DFT results

## Ti3VO8 in P1, neutral vanadium self-interstitial, 36-atom simulation cell
PW91 results
net μ_spin per cell: 8 μ_B
largest atomic spin magnetic moment: 2.123 μ_B

## GdCoNi4 in Cmmm
PET-OMat-S (machine-learned potential) results
V/N: 13.7 Å^3/atom

## ordered Al0.25Ga0.75N in Pm-3m
DFT (r2SCAN) results
mixing energy relative to AlN and GaN in the Fm-3m structure: 28.55 meV atom⁻¹

## rock-salt HfC in Fm-3m, (001) surface, 20.9 Å film
DFT-PBE results
surface energy γ: 1.71 J m-2
measured: HfC (phase not stated): mean surface energy = 1.825 J/m² (1773 K, multiphase equilibrium)

## ordered In0.5Al0.5Sb in R3m, (11-20) face, t_film = 4.5 Å
DFT-PBEsol results
computed electronic band gap: 1.18 eV

## InGaAsSb in R3m, Sn substituting for As, under +1.5% of biaxial strain in the (0001) plane (on the ordered crystal's own axes), 1 in 7
DFT (LDA) results
energy of substitution: 0.33 eV

## PbZnPF in P4/nmm
HSE06@PBE results
computed electronic band gap: 0.69 eV

## ordered Hf0.4Zr0.6S2 in C2/m, sheet, 1 layer thick
vdW-DF-cx results
remark: doubtful: differences from other cells or methods may come from unequal k-meshes, smearings or other settings
conduction-band effective mass: 0.51 m_0